Simulation summary

amorphous InGaZnO4, Zn atom (bonded to 4 O; 3.57 Å from the defect) at interstitial H (charge -1; as H on metal; nearest metals In at 1.8 Å, In at 2.0 Å, Ga at 3.0 Å, Ga at 3.0 Å and In at 3.1 Å); DFT-r2SCAN (remark: such values missed their lab check; a learned potential made the glass; usually not the lowest form at this charge; includes a lasting rearrangement of the glass); quadrupole coupling C_Q of ⁶⁷Zn: 16.0 MHz; field-gradient asymmetry η: 0.30